Computed values

| Formula | Space group | Case | Functional | Remark | Result |
|---|---|---|---|---|---|
| B3N2P | Imm2 | +2.4% equibiaxial strain in (100) | MACE-MPA-0 (machine-learned potential) | doubtful: it relaxed to a cell whose proportions differ from the given one's by over 8% | energy difference ΔE with respect to the unstrained lattice 15.07 meV per atom; average in-plane normal stress (+ tensile, − compressive) 12.57 GPa |
| BiInCd2O6 | R3 | - | MACE-MPA-0 (machine-learned potential) | - | G_VRH 48.35 GPa; VRH-averaged elastic modulus E 129.0 GPa; second-order elastic constant C11 226.7 GPa; second-order elastic constant C12 122.8 GPa; second-order elastic constant C13 92.57 GPa; second-order elastic constant C33 144.5 GPa |
| ZnPbRb2F6 | Fm-3m | under 2.5 GPa | DFT-r2SCAN | - | volume per atom 16.8 Å3/atom |
| CuCsC2 | P4/mmm | - | SCAN | - | formation energy 0.20 eV atom⁻¹ |